Simulation summary

Within RPBE//rev-vdW-DF2, RuH2(PF3)4 on RuAl(100) with Al termination and an H precoverage of 13.6 per nm² (1.61 nm² of surface per periodic cell) (remark: the same calculation in rev-vdW-DF2 missed its lab check on clean surfaces; an adsorbed state may be short-lived; it may split as it lands) is found to have an adsorption energy (negative if bound) of 0.01 eV. Within HSE06 hybrid DFT, Bi on Zr's site in monoclinic ZrO2 in P21/c (net spin 0 μB at charge +1 and 1 μB at charge 0) (remark: one charge is never the lowest (negative U); the host also self-traps holes; such barriers missed their lab check, and real ones can be far lower) is found to have a classical capture barrier from the configuration-coordinate curves (hole capture at charge 0) of 0.35 eV and a Marcus capture barrier (hole capture at charge 0) of 0.25 eV. Within RPBE on r2SCAN geometries, Zn diffusing by the vacancy mechanism in MoP in P-6m2 (Mo-site species + V_Mo pair, chemical-potential range cut off by elemental precipitation or spontaneous vacancies, stability against other compounds not imposed) (remark: the same calculation in r2SCAN missed its lab check; a structure wasn't relaxed in its final electronic state; a saddle isn't fully relaxed; diffusion in real samples may be far faster) is found to have an activation energy of diffusion with equilibrium vacancies (Mo-rich) of 5.50 eV and an activation energy of diffusion with equilibrium vacancies (P-rich) of 4.24 eV. Within ωB97M-V//ωB97X-D3(BJ), the complex of Hf(CH3)I3 with In(CH3)2I formed when HfI4 and In(CH3)3 exchange ligands in the gas phase (spin-zero state) (remark: not checked against measurements) is found to have an enthalpy at 298 K relative to the separated reactants of -83.7 kJ/mol. the reactant complex of the gas-phase ligand exchange Sc(N(CH3)2)3 + SiH2Cl2 → Sc(N(CH3)2)2Cl + SiH2ClN(CH3)2 (spin-zero state) was studied in PW6B95-D3(BJ)//ωB97X-D3(BJ) (remark: not checked against measurements), where its enthalpy at 298 K relative to the separated reactants equals -77.8 kJ/mol. Within r2SCAN+rVV10 on rev-vdW-DF2 geometries, an ordered monolayer of the phosphonic acid C7H9O3P (R-PO(OH)2 → RPO3H* + ½ H2, R = benzyl) on adsorbate-free Ag(111) surface (2-molecule cell, 4.63 molecules/nm²) (remark: this kind of calculation missed its lab check; such changes were mostly too negative) is found to have a change in work function on coating of 0.01 eV. β-Si3N4(10-10) with 4.5 NH2 and 4.5 NH per nm², after adsorbing 0.8 HF per nm² (1.32 nm² cell) was studied in r2SCAN+rVV10, where its highest occupied level of the slab's upper half (relative to vacuum) equals -4.56 eV and its lowest unoccupied level of the slab's upper half (relative to vacuum) equals -0.69 eV. An O atom (neighbours Ga at 1.79 Å (which has 4 O), Zn at 1.91 Å (4 O), Zn at 1.94 Å (4 O)) in amorphous In-Ga-Zn oxide (In:Ga:Zn = 1:3:6) (defect-free, quenched sample 6, 1 eV broadening, energy scale calibrated to ZnO's measured peak) was studied in LAK with a full core hole on r2SCAN geometries (remark: such values missed their lab check; a learned potential made the glass), where its onset of the O K-edge absorption (where the cross-section reaches 0.25 Mb) equals 532.14 eV, its centroid of the O K-edge absorption (over 528 to 548 eV) equals 538.62 eV and its peak energy of the O K-edge absorption (the only peak) equals 536.2 eV. The reaction Y-O + NH3 → Y-NH2 + H-O of one molecule with one Y-O bond in Y2O3 in non-crystalline form (for one 2.21 Å bond chosen as representative, with 6 O around the Y under attack and 4 Y around the leaving O, at 94°, 106° and 132° to the bond) was studied in PBE0-D3(BJ) on r2SCAN+rVV10 geometries (remark: not checked against measurements; a learned potential made the glass; other bonds change too; the search is unsure in glasses with a metal; includes a lasting rearrangement of the glass), where its energy of the molecule beside the bond before it reacts (relative to the free gas and the empty glass) equals 0.86 eV. An ordered monolayer of the phosphonic acid C18H39O3P (R-PO(OH)2 → RPO3H* + ½ H2, R = octadecyl) on pristine (110) face of NiAl (2-molecule cell, 3.46 molecules/nm²) was studied in optB88-vdW on rev-vdW-DF2 geometries (remark: this kind of calculation missed its lab check; such changes were mostly too negative; noisy by about 0.05 eV), where its change in work function on coating equals -1.72 eV. Within r2SCAN meta-GGA, an O atom (bonded to 3 Ga; 2.83 Å from the defect) at an O vacancy holding one H (charge -1; as H on metal; the missing O was bonded to 3 Ga; nearest metals Ga at 2.0 Å, Ga at 2.0 Å, Ga at 2.6 Å, Ga at 2.7 Å and Ga at 3.0 Å) in am-Ga2O3 (remark: not checked against measurements; a learned potential made the glass; metals trap two of the electrons; without the cell's charged background, about 0.2 eV higher per unit of positive charge; with the core hole its sign may differ) is found to have an initial-state O 1s binding-energy shift (relative to its element's mean in the defect-free film) of 0.14 eV and an initial-state O 1s binding-energy shift (relative to the same atom without the defect) of -0.12 eV. Within binary-encounter-Bethe (BEB) theory on Hartree-Fock orbitals with an ωB97M-V threshold, gaseous Zn(CF3)2 (name: bis(trifluoromethyl)zinc) (remark: this method missed its lab check; its ionization threshold is unsure) is found to have a peak total electron-impact ionization cross section of 10.8 Å². A C atom (in C2H5O; bonded to 3 H and C) of reacted EtOH (split into C2H5O (on Al) and H (on O)) on bare amorphous Al2O3 (coverage 0.90 per nm²) was studied in PBEsol ΔSCF on r2SCAN+rVV10 geometries (remark: not checked against measurements; one small patch, and a learned potential made the glass; other products may be lower), where its core-level C 1s binding-energy shift (relative to C bonded to 3 H and C in gaseous EtOH) equals -0.83 eV. An In atom (bonded to 6 O; 3.47 Å from the defect) at an O vacancy holding two H (charge 0; as two H on metals; the missing O was bonded to 3 In; nearest metals In at 2.0 Å, In at 2.3 Å, In at 2.5 Å, Zn at 2.9 Å and In at 3.4 Å) in amorphous In-Zn oxide (In:Zn = 5:1) was studied in HSE06 on r2SCAN geometries (remark: such values missed their lab check, which had only other elements; a learned potential made the glass), where its quadrupole coupling C_Q of ¹¹⁵In equals 194 MHz. Within PBEsol ΔSCF on r2SCAN+rVV10 geometries, a Si atom (in SiH3; bonded to 3 H, and to As of the surface) of the adsorbed product of the step SiH3(NiPr2) → SiH3* + NiPr2* on bare, unpassivated (110) InAs (θ = 0.64 nm⁻²) (remark: not checked against measurements; the product may have lower forms) is found to have a core-level Si 2p3/2 binding-energy shift (relative to Si bonded to 3 H and N in gaseous SiH3(NiPr2)) of -1.23 eV. The band of the skeletal bend at B bonded to two F and Ir (mixed with the Ir-F stretch of F bonded to Ir; the lower in wavenumber of 2 such; one mode per cell) at the reacting site before the step F* + BF2* → BF3 (earlier: BF3 dissociates at its bond to F) on bare iridium (111) substrate (cell covering 1.0 square nanometres) was studied in rev-vdW-DF2 (remark: such values missed their lab check in r2SCAN+rVV10), where its harmonic wavenumber equals 417 cm-1. Adsorbed atomic Br on the (111) surface of Cu in Fm-3m (unreconstructed, with the B step (close-packed, with a triangular microfacet), on the vicinal (332) surface with terraces 11.7 Å wide, one Br per 7.6 Å of step) was studied in GGA-PBEsol (remark: the same calculation in r2SCAN+rVV10 missed its lab check), where its binding energy to the step (from its best terrace site to its best step site, positive if it gathers at steps) equals 0.25 eV, its change in the step energy per length (on moving the Br from the terrace to the step) equals -33 meV/Å, its log10 of the ratio of its best step site's occupancy to its best terrace site's (dilute Boltzmann estimate at 25 °C) equals 4.3, its log10 of the ratio of its best step site's occupancy to its best terrace site's (dilute Boltzmann estimate at 200 °C) equals 2.7 and its log10 of the ratio of its best step site's occupancy to its best terrace site's (dilute Boltzmann estimate at 400 °C) equals 1.9. An O atom (bonded to 1 H at 0.97 Å and 2 Si at 1.71 to 1.76 Å; bonded to the added H; 2.3 Å into the amorphous SiO2 from the interface) at interstitial H (charge +1; 3.3 Å into the amorphous SiO2 from the interface) in a stack of a-Al2O3/a-SiO2 stack was studied in HSE06 hybrid DFT (remark: one small model of the interface), where its intrinsic-atomic-orbital (IAO) charge of O (ground state) equals -0.75 e. Within r2SCAN on HSE06 geometries, Ta_Hf–Y_Hf in ferroelectric orthorhombic HfO2 (charge +1, spin 1/2, about C1 symmetry, nucleus: Ta with 7 O at 1.92 to 2.25 Å, part of the defect, 4.84 Å from the atom with the most spin) (remark: the electron may be partly the host's own) is found to have a net spin on the atom (in its Voronoi cell) of 0.000 electrons. an added hydrogen atom in amorphous Ta4N (before zero-point correction, for one supercell, atom in its lowest-energy position 1.96 Å, 2.00 Å, 2.05 Å and 2.06 Å from four nearby Ta atoms) was studied in r2SCAN meta-GGA (remark: not checked against measurements; a learned potential made the glass), where its solution energy at the most stable site (per atom, from H2 gas) equals -0.61 eV. SiH2Cl2(ad) → SiHCl2(ad) + H(ad) on RuSi(110) (CsCl prototype, Ru/Si-terminated) with PF3 precoverage 3.1 nm⁻² (0.97 nm² of surface per periodic cell) was studied in r2SCAN+rVV10//rev-vdW-DF2 (remark: not checked against measurements; it may split as it lands), where its reaction energy (each species adsorbed separately) equals -0.21 eV. The band of the C-H stretch of CH3 bonded to N (the 2nd highest in wavenumber of 6 such; 2 modes per cell) at the reacting site after the step Hf(NMe2)4 → Hf(NMe2)3* + NMe2* on bare (10-10) facet of AlN (cell covering 0.9 square nanometres) was studied in HSE06-D3(BJ) (remark: not checked against measurements; this method's intensities are noisy here, and weak ones by twofold or more; the product may have lower forms), where its infrared intensity (per cell, field normal to the surface) equals 0.3 km/mol. Within LAK on r2SCAN geometries, a Zn atom (bonded to 4 O; 3.86 Å from the defect) at interstitial H (charge -1; as H on metal; nearest metals Zn at 1.7 Å, Zn at 1.7 Å, Ga at 2.5 Å, Ga at 3.1 Å and Ga at 3.3 Å) in Ga-Zn-O in the amorphous phase (Ga:Zn at. ratio 2:1) (remark: such values missed their lab check; a learned potential made the glass; usually not the lowest form at this charge; includes a lasting rearrangement of the glass; the sign means little, as η is near 1) is found to have a quadrupole coupling C_Q of ⁶⁷Zn of -10.5 MHz. Within r2SCAN+rVV10, the reaction O-VOCl2* + NH3 → O-VOCl(NH2)* + HCl (co-reactant's ligand exchange; following O-H* + VOCl3 → O-VOCl2* + HCl; the grafted V is bonded to one O of the surface) on α-cristobalite SiO2(101) with 4.9 single silanols per nm² (1.63 nm² cell) (remark: not checked against measurements) is found to have an adsorption energy before reaction (negative if bound) of -0.93 eV, a reaction energy (from the separated reactants to the separated products) of 0.58 eV, a reaction energy (from the separated reactants to the separated products, at the best site found) of 0.37 eV, a reaction energy (from the separated reactants to the adsorbed products, before desorption) of 0.06 eV and a desorption energy of the gaseous product of 0.51 eV.